DFT results

1. ruthenium (P6₃/mmc), Cu on one Ru site paired with Cl displaced from the center of a second, vacant Ru site, 96-site supercell: RPBE on rescaled r2SCAN geometries (remark: the same calculation in r2SCAN missed its lab check on indium's pairs in Cu and Ag; may include binding to the vacancy beside Cl) Eb of the most stable configuration found (Eb > 0 for attraction) 0.360 eV
2. Mo (Im-3m), Si-O pair (Si on Mo's site and interstitial O), 108-site supercell: r2SCAN (remark: not checked against measurements; the interaction reaches far, so further shells and periodic images may matter) Eb of the most stable configuration found (Eb > 0 for attraction) 0.871 eV
3. NiSi (Pnma), H-O pair (interstitial H and O off-centre on a vacant Ni site), MnP type structure, 96-site supercell: RPBE on rescaled r2SCAN geometries (remark: not checked against measurements; may include binding to the vacancy beside O) Eb of the most stable configuration found (Eb > 0 for attraction) 0.413 eV
4. Al (Fm-3m), Ti-F pair (Ti on Al's site and F off-centre on a vacant Al site), 108-site supercell, 3.52 Å apart, on lattice sites 3.99 Å apart, sharing 2 host neighbours, F beside 3 Al: PBEsol on rescaled r2SCAN geometries (remark: the same calculation in r2SCAN missed its lab check on indium's pairs in Cu and Ag; may include binding to the vacancy beside F; the interaction reaches far, so further shells and periodic images may matter; may not be converged with the k-mesh) pair binding energy (positive when binding is favorable) 0.101 eV